Computed values

When Pca2₁ ZrO$_2$ with 12.5% La on cation sites and 6.25% F on anion sites (σ = 0, Zr$_{28}$La$_4$O$_{60}$F$_4$ SQS (one configuration), homogeneous P reversal through P4_2/nmc) is calculated with DFT-LDA (remark: not checked against measurements), the polarization switching barrier is 40.6 meV per formula unit, the ΔE between final and initial polarization states, E$_{final}$ − E$_{initial}$, with dopants kept on their original sites is 35.9 meV per formula unit and the half the switched polarization along c is 43.3 μC cm⁻².
We ran DFT-LDA on wurtzite Al$_{0.75}$Sc$_{0.25}$N doped with O (12.5% of anion sites), charge-compensated by cation vacancies (4.17% of cation sites) (cell relaxed to zero stress, single Al$_{34}$Sc$_{12}$N$_{42}$O$_6$ SQS, all units switched together via the layered hexagonal phase) (remark: not checked against measurements) and found that its polarization switching barrier is 83.9 meV per formula unit and its ΔE between final and initial polarization states, E$_{final}$ − E$_{initial}$, with dopants kept on their original sites is 22.1 meV per formula unit.